Computed values

r2SCAN run on Ba6HfO8 (Fm-3m), neutral Ba interstitial, 30-atom cell finished: largest host-atom relaxation distance = 0.077 Å
r2SCAN run on La2Ir4CuAs3 (P-4m2), neutral As interstitial, 30-atom cell finished: largest host-atom relaxation distance = 2.261 Å